{"formula": "Y5B", "sg": "Cmcm", "xc": "r²SCAN", "remark": "the magnetic order is undecided", "net magnetic moment [μB per atom]": 0.48}
{"formula": "CdAlGeAs3", "sg": "C2", "xc": "r²SCAN+rVV10", "formation energy [eV per atom]": -0.28}
{"formula": "Fe8NiRh7", "sg": "Pm-3m", "xc": "r²SCAN", "bulk modulus [GPa]": 209}
{"formula": "In2NbO5", "sg": "P2/c", "xc": "r²SCAN", "net magnetic moment [μB per atom]": 0.00}
{"formula": "defect chalcopyrite HgGa2Se4", "sg": "I-4", "xc": "r²SCAN+rVV10", "density [g/cm³]": 6.10, "energy above competing phases [meV/atom]": -28, "cohesive energy [eV/atom]": 3.11, "experiment": "density = 6.18 g/cm³ (defect chalcopyrite)"}
{"formula": "Ru2P2Se", "sg": "P21/c", "xc": "r²SCAN+rVV10", "volume [Å³ per atom]": 15.3}
{"formula": "NbP2Se7", "sg": "C2/m", "xc": "r²SCAN+rVV10", "volume [Å³ per atom]": 25.2}
{"formula": "Sc2IrO6", "sg": "P-31m", "xc": "r²SCAN", "calculated band gap [eV]": 0.14}
{"formula": "Na4Ga2S5", "sg": "P21/c", "xc": "HSE", "calculated least direct gap [eV]": 3.65, "calculated band gap with spin-orbit coupling [eV]": 3.64, "density [g/cm³]": 2.65, "energy above competing phases [meV/atom]": -7}
{"formula": "Mn4N3", "sg": "Cmmm", "xc": "r²SCAN", "density [g/cm³]": 6.14, "energy above competing phases [meV/atom]": 29, "cohesive energy [eV/atom]": 4.45, "states at Fermi level [per eV per atom]": 0.32}
{"formula": "NaCr4N4", "sg": "I4/m", "case": "double counting: fixed, bands: r2scan, kelvin: 600", "xc": "r²SCAN+DMFT at 600 K with a fixed double counting", "magnetic ions' share of the states at the poorer edge of the gap by DMFT, taken as 0 if there is no gap or a wide band sets it [%]": 0.00}
{"formula": "TiBN2", "sg": "Pmc21", "xc": "r²SCAN", "largest atomic moment [μB]": 0.45, "magnetisation [T]": 0.00, "size of the spin polarisation at Fermi level [%]": 0.00, "lead of parallel spins over the best other order [meV per magnetic atom]": -16}
{"formula": "In33As28S7", "sg": "R3", "xc": "r²SCAN+rVV10", "volume [Å³ per atom]": 28.1}
{"formula": "CuHgF7", "sg": "C2/c", "xc": "r²SCAN", "bulk modulus [GPa]": 18}
{"formula": "ordered Zr0.5Ti0.5CuAl", "sg": "I-42d", "xc": "r²SCAN", "formation energy [eV per atom]": -0.28}
{"formula": "Pt3InAs5", "sg": "Pca21", "xc": "r²SCAN+rVV10", "volume [Å³ per atom]": 18.8}
{"formula": "K10MgSc8GeS20(1 0 -1) slab", "sg": "P2/m", "xc": "r²SCAN", "surface energy [J/m²]": 0.37}
{"formula": "MnP-type NiSi", "sg": "Pnma", "xc": "r²SCAN", "shear modulus [GPa]": 92, "Young's modulus [GPa]": 236, "experiment": "NiSi (Pnma): Young's modulus = 132 GPa (average in polycrystalline thin film)"}
{"formula": "CO2(1 0 0) slab", "sg": "Pa-3", "xc": "r²SCAN", "surface energy [J/m²]": 0.07}
{"formula": "Mn3Al", "sg": "Pm-3m", "xc": "r²SCAN", "density [g/cm³]": 5.68, "energy above competing phases [meV/atom]": 41, "cohesive energy [eV/atom]": 3.46, "states at Fermi level [per eV per atom]": 0.70}
{"formula": "MoNSeO7", "sg": "P21", "xc": "r²SCAN+rVV10", "formation energy [eV per atom]": -1.02}
{"formula": "ScTa3N6", "sg": "P6322", "xc": "r²SCAN", "volume [Å³ per atom]": 12.7}
{"formula": "Li2PO3F", "sg": "Pnma", "xc": "HSE", "calculated least direct gap [eV]": 7.21, "density [g/cm³]": 2.41}
{"formula": "CsBPO4F", "sg": "P3", "xc": "HSEsol", "calculated least direct gap [eV]": 7.58, "density [g/cm³]": 3.51, "energy above competing phases [meV/atom]": 39}